Simulation summary

Formula & Symmetry & Case & Theory & Remark & Result & experimental value \\
\hline
NbO$_4$V & Cmmm, orthorhombic & - & PBEsol & not the ground state & density ρ 5.372 g cm⁻³; average nearest-neighbor distance 1.965 Å; lattice parameter along the a axis 6.536 Å; lattice parameter b 6.621 Å; lattice parameter c 2.969 Å; average Nb-site bond length (6 nearest neighbors) 2.001 Å & - \\
AlAsB$_3$N$_3$ & P3m1, trigonal & - & PBEsol & - & density ρ 4.177 g cm⁻³; average nearest-neighbor distance 1.711 Å; lattice parameter along the a axis 2.603 Å; lattice parameter c 23.90 Å; mean first-shell distance at the B site 1.582 Å & - \\
CaSnZr2Se6 & P4/mmm & - & PBE & - & density ρ 4.757 g cm⁻³; average nearest-neighbor distance 2.825 Å; lattice parameter along the a axis 5.219 Å; lattice parameter c 10.44 Å; average Se-site bond length (2 nearest neighbors) 2.610 Å & - \\
Al$_3$As$_7$Ga$_2$In$_2$ & I-4m2, tetragonal & - & PBEsol & - & density ρ 4.765 g cm⁻³; average nearest-neighbor distance 2.487 Å; lattice parameter along the a axis 4.095 Å; lattice parameter c 40.51 Å; average As-site bond length (4 nearest neighbors) 2.508 Å & - \\
TiPb2TaO6 & Fm-3m & - & r2SCAN & - & density ρ 9.555 g cm⁻³; average nearest-neighbor distance 2.167 Å; lattice parameter along the a axis 8.010 Å; average Ti-site bond length (6 nearest neighbors) 2.001 Å & - \\
InP$_2$Tl & P4/mmm, tetragonal & - & PBEsol & - & density ρ 6.965 g cm⁻³; average nearest-neighbor distance 2.659 Å; lattice parameter along the a axis 3.709 Å; lattice parameter c 6.606 Å; average P-site bond length (14 nearest neighbors) 3.319 Å & - \\
w-BN & P63mc & - & PBE & - & density ρ 3.457 g cm⁻³; average nearest-neighbor distance 1.566 Å; lattice parameter along the a axis 2.554 Å; lattice parameter c 4.222 Å; average B-site bond length (4 nearest neighbors) 1.570 Å & density = 3.48 g/cm³ (wurtzite, 300 K), a = 2.54 Å (wurtzite, powder, X-ray diffraction) \\
CdIn2HfO6 & P-6m2 & - & r2SCAN & - & density ρ 7.413 g cm⁻³; average nearest-neighbor distance 2.071 Å; lattice parameter along the a axis 3.538 Å; lattice parameter c 12.74 Å; average Hf-site bond length (5 nearest neighbors) 2.028 Å & - \\
O$_4$TaTi & P-4m2, tetragonal & - & r2SCAN & - & density ρ 7.902 g cm⁻³; average nearest-neighbor distance 1.971 Å; lattice parameter along the a axis 3.464 Å; lattice parameter c 5.128 Å; average Ti-site bond length (4 nearest neighbors) 1.991 Å & - \\
Li2SbNbO6 & P4/m & - & r2SCAN & - & density ρ 4.807 g cm⁻³; average nearest-neighbor distance 2.042 Å; lattice parameter along the a axis 5.358 Å; lattice parameter c 3.905 Å; average Sb-site bond length (6 nearest neighbors) 1.960 Å & - \\
SiC & P3m1 & - & PBE & - & density ρ 3.076 g cm⁻³; average nearest-neighbor distance 1.812 Å; lattice parameter along the a axis 2.743 Å; lattice parameter c 9.967 Å; average C-site bond length (4 nearest neighbors) 1.701 Å & SiC (α, P63mc): density = 3.15 g/cm³ (single crystal, whisker) \\
MoSe$_4$Zr & P-6m2, hexagonal & - & rev-vdW-DF2 & - & density ρ 6.137 g cm⁻³; average nearest-neighbor distance 2.625 Å; lattice parameter along the a axis 3.489 Å; lattice parameter c 12.91 Å; average Se-site bond length (3 nearest neighbors) 2.625 Å & - \\
CTe$_2$Zr$_2$ & I4/mmm, tetragonal & - & rev-vdW-DF2 & - & density ρ 5.725 g cm⁻³; average nearest-neighbor distance 2.547 Å; lattice parameter along the a axis 4.490 Å; lattice parameter c 12.94 Å; average Zr-site bond length (2 nearest neighbors) 2.245 Å & - \\
MoS$_5$Zr & Pm, monoclinic & at a pressure of 4 GPa & PBE & - & density ρ 3.835 g cm⁻³; average nearest-neighbor distance 2.335 Å; minimum first-shell coordination distance d$_{min}$ of Mo 2.178 Å; first-shell Mo bond distance (max.) 2.659 Å; volume change -11.78 % & - \\
Hf$_2$N$_5$Nb$_2$Zr & Immm, orthorhombic & - & PBEsol & - & density ρ 10.55 g cm⁻³; average nearest-neighbor distance 2.213 Å; lattice parameter along the a axis 3.149 Å; lattice parameter b 4.452 Å; lattice parameter c 15.81 Å; average Zr-site bond length (6 nearest neighbors) 2.241 Å & - \\
VW2Si6 & C2/m & - & r2SCAN & - & density ρ 8.247 g cm⁻³; average nearest-neighbor distance 2.566 Å; lattice parameter along the a axis 8.412 Å; lattice parameter b 3.185 Å; lattice parameter c 9.530 Å; lattice angle β of the conventional cell 112.2 ° & - \\